rVV10 gives monoclinic HfTeSe<sub>4</sub> (P2/m) a harmonic average of the effective mass of holes over crystal directions of 0.242 m_e.
r2SCAN meta-GGA predicts that double perovskite Cs<sub>2</sub>NaYbCl<sub>6</sub> (+1.2% biaxial strain in the (001) plane) (remark: doubtful) has a harmonic average of the effective mass of holes over crystal directions of 1.825 m_e.
r2SCAN+D3(BJ) predicts that monoclinic C<sub>6</sub>H<sub>6</sub>BrN (P2<sub>1</sub>/m) (at 3 GPa) (remark: doubtful) has a harmonic average of the effective mass of holes over crystal directions of 3.076 m_e.
vdW-DF2 gives monoclinic K<sub>3</sub>Rb<sub>3</sub>H<sub>4</sub>Br<sub>2</sub> (C2) (remark: doubtful) a harmonic average of the effective mass of holes over crystal directions of 3.290 m_e.
MGGAC gives monoclinic Ba<sub>4</sub>Sr<sub>3</sub>MgSn<sub>4</sub> (Pm) a harmonic average of the effective mass of holes over crystal directions of 1.673 m_e.
r2SCAN meta-GGA predicts that CaPbTeO6 (P312) (on the lattice of SrPbTeO6) has a harmonic average of the effective mass of holes over crystal directions of 4.822 m_e, a Hill-averaged shear modulus G<sub>H</sub> of 34.79 GPa, a Young's modulus (Voigt–Reuss–Hill average) of 88.79 GPa, an elastic constant C<sub>11</sub> of 173.2 GPa and an elastic constant C<sub>12</sub> of 85.60 GPa.
DFT-LDA gives rhombohedral Ca<sub>2</sub>BiSbO<sub>6</sub> (R-3) (remark: doubtful) a harmonic average of the effective mass of holes over crystal directions of 1.870 m_e.
DFT (PBEsol) gives rhombohedral CsBiS<sub>2</sub> (R3m) (on the lattice of RbBiS2) a harmonic average of the effective mass of holes over crystal directions of 1.105 m_e, a Hill-averaged shear modulus G<sub>H</sub> of 23.42 GPa, a Young's modulus (Voigt–Reuss–Hill average) of 61.20 GPa, an elastic constant C<sub>11</sub> of 75.21 GPa and an elastic constant C<sub>12</sub> of 37.10 GPa.
r2SCAN meta-GGA gives Ba2In2O5 (Ima2) (+1% uniaxial strain along [010]) (remark: doubtful) a harmonic average of the effective mass of holes over crystal directions of 0.738 m_e.
r2SCAN+D3(BJ) gives alpha-As2Te3 (C2/m) (+1% uniaxial strain along [001]) (remark: doubtful) a harmonic average of the effective mass of holes over crystal directions of 0.161 m_e. As measured, unstrained As2Te3 (C2/m) has a hole mass of 0.5 m_e.
DFT-LDA gives CCl2F3I (Cmce) a harmonic average of the effective mass of holes over crystal directions of 1.348 m_e.
DFT (PBEsol) gives CuCd2GaS4 (I-42m) a harmonic average of the effective mass of holes over crystal directions of 0.391 m_e.
r2SCAN meta-GGA gives anti-Ruddlesden–Popper Ca4As2O (I4/mmm) (+1.5% biaxial strain in the (100) plane, other dimensions held) a harmonic average of the effective mass of holes over crystal directions of 0.365 m_e, a strain energy of 4.603 meV per atom and an average in-plane normal stress (+ tensile, − compressive) of 2.209 GPa.
r2SCAN+D3(BJ) predicts that rhombohedral CaZnAsI (R-3m) (+3.6% shear strain between [1-100] and [0001]) has a harmonic average of the effective mass of holes over crystal directions of 0.320 m_e, a strain energy of 0.784 meV per atom and a shear stress of 0.227 GPa.
r2SCAN meta-GGA predicts that monoclinic SnGe<sub>3</sub>O<sub>8</sub> (C2/m) (-2% uniaxial strain along [100]) has a harmonic average of the effective mass of holes over crystal directions of 1.431 m_e, a strain energy of 2.398 meV per atom and a σ (uniaxial, tension positive) of -3.793 GPa.
HLE16 predicts that NiAs-type barium oxide (P6<sub>3</sub>/mmc) (-3% biaxial strain in the (10-10) plane) has a harmonic average of the effective mass of holes over crystal directions of 1.157 m_e.
DFT-LDA predicts that MoCl6 (P-31m) has a harmonic average of the effective mass of holes over crystal directions of 2.418 m_e.
DFT (PBEsol) predicts that orthorhombic InS (indium monosulfide) (Pnnm) (remark: doubtful: it relaxed to a cell whose proportions differ from the given one's by over 8%) has a harmonic average of the effective mass of holes over crystal directions of 0.316 m_e.
DFT (PBEsol) gives chalcopyrite CuBSe<sub>2</sub> (I-42d) (+1% biaxial strain in the (100) plane) a harmonic average of the effective mass of holes over crystal directions of 0.339 m_e, a median photon energy hν for optical transitions of 4.439 eV, a strain energy of 1.440 meV per atom and an average in-plane normal stress (+ tensile, − compressive) of 1.413 GPa.
HLE17 predicts that ScAgOSe (P4/nmm) (remark: doubtful) has a harmonic average of the effective mass of holes over crystal directions of 0.676 m_e.
rVV10 predicts that triclinic C<sub>18</sub>H<sub>10</sub>Cl<sub>2</sub>O<sub>2</sub>S<sub>2</sub> (P-1) (at 3 GPa) (remark: doubtful) has a harmonic average of the effective mass of holes over crystal directions of 3.017 m_e.
r2SCAN meta-GGA gives Pb5CdSeTe5 (P3m1) (-1.6% biaxial strain in the (0001) plane) a harmonic average of the effective mass of holes over crystal directions of 0.189 m_e, a strain energy of 3.673 meV per atom and an average in-plane normal stress (+ tensile, − compressive) of -1.082 GPa.
r2SCAN meta-GGA gives tetragonal CuTa<sub>2</sub>O<sub>6</sub> (copper(II) tantalate) (P-42<sub>1</sub>m) (remark: doubtful) a harmonic average of the effective mass of holes over crystal directions of 3.334 m_e.
DFT (PBEsol) gives monoclinic CsAgS<sub>3</sub> (C2/c) (+2% biaxial strain in the (001) plane, other dimensions held) a harmonic average of the effective mass of holes over crystal directions of 1.448 m_e, a strain energy of 2.144 meV per atom and an average in-plane normal stress (+ tensile, − compressive) of 0.671 GPa.